We ran r2SCAN on an O atom (bonded to 1 In, 1 Ga and 1 Zn; 2.56 Å from the defect) at an O vacancy with one H 3.1 Å away (charge -1; as H on metal; the missing O was bonded to 1 In, 2 Ga and 1 Zn; the metals nearest to the vacant site are Zn at 1.6 Å, In at 2.0 Å, Ga at 2.3 Å, In at 3.2 Å and Ga at 3.4 Å) in low-density amorphous InGaZnO₄ (5.24 g/cm³) (remark: not checked against measurements; a learned potential made the glass; it may ionize in a larger cell; metals trap two of the electrons, and in HSE06 such forms are almost never as stable as charge +1; without the cell's charged background, about 0.2 eV higher per unit of positive charge; with the core hole its sign may differ) and found that its initial-state O 1s core-level binding energy shift relative to the O average in the defect-free film is -0.07 eV and its initial-state O 1s core-level binding energy shift relative to the same atom in the defect-free structure is 0.45 eV.
When an O atom (bonded to 2 Ga and 1 Zn; 2.86 Å from the defect) at an O vacancy (charge 0; the missing O was bonded to 3 Ga; nearest metals Ga at 1.5 Å, Ga at 1.6 Å, Ga at 2.1 Å, Ga at 3.6 Å and Ga at 3.7 Å) in amorphous Ga-Zn oxide (Ga:Zn = 5:1) is calculated with r2SCAN (remark: not checked against measurements; a learned potential made the glass; with the core hole its sign may differ), the initial-state O 1s core-level binding energy shift relative to the O average in the defect-free film is -0.27 eV and the initial-state O 1s core-level binding energy shift relative to the same atom in the defect-free structure is -0.02 eV.